crystal & space group & functional & result \\
\hline
HfGeSi2N4O2 & P1 & MACE-MPA-0 (machine-learned potential) & VRH shear modulus G 37.20 GPa; aggregate Young's modulus Y (VRH) 97.53 GPa; frequency of the highest optical mode at Γ in the computed cell 912.4 1/cm; enthalpy of mixing ΔH_mix from the Cm end members GeSiN2O and HfSiN2O 40.59 meV per atom; Hill-averaged Poisson ratio 0.311; polycrystalline longitudinal elastic wave velocity vl 5.331 km/s \\
FePtGeSi & No. 4 & MACE-MPA-0 (machine-learned potential) & VRH shear modulus G 38.66 GPa; aggregate Young's modulus Y (VRH) 104.0 GPa; Hill-averaged Poisson ratio 0.345; polycrystalline longitudinal elastic wave velocity vl 3.958 km/s; vt (polycrystal) 1.925 km/s; θD from elastic constants 267.2 K \\
ordered Sn0.5Ge0.25Si0.25O2 & No. 5 & MACE-MPA-0 (machine-learned potential) & VRH shear modulus G 18.40 GPa; aggregate Young's modulus Y (VRH) 40.69 GPa; frequency of the highest optical mode at Γ in the computed cell 943.1 1/cm; Hill-averaged Poisson ratio 0.105; polycrystalline longitudinal elastic wave velocity vl 3.430 km/s; vt (polycrystal) 2.278 km/s \\
Ti3Co4Al5 & No. 6 & SevenNet-0 (machine-learned potential) & VRH shear modulus G 39.91 GPa; aggregate Young's modulus Y (VRH) 109.2 GPa \\